| Compound | Space group | Theory | Remark | Result |
|---|---|---|---|---|
| chalcopyrite GaAgS2 | I-42d | r²SCAN + SOC | - | intrinsic electrical conductivity in the a direction divided by the relaxation time at 900 K 0.00048 ×10¹⁸ per Ω m s; undoped conductivity σ along lattice vector c divided by scattering time τ at 900 K 0.00051 ×10¹⁸ per Ω m s |
| InRuSc2 | P4/mmm | r2SCAN | - | λep 0.21; partial λ of the lowest three phonon branches relative to λ_tot 49 %; critical temperature for superconductivity 0.00 K; Tc^aniso 0.00 K; electronic specific heat coefficient γ including electron-phonon enhancement 3.4 mJ/(K² mol of formula units); D(EF) including both spins 0.30 per eV per atom |
| VMgO3 | Pnma | HSE06 | - | ion-clamped dielectric constant 5.68; RI 2.38; birefringence magnitude 0.163; below-gap reflectance 0.167; αel 6.93 Å³ per formula unit |
| YTiF6 | Immm | r²SCAN+U and HSE06 | has imaginary modes | static dielectric constant κ 6.0 |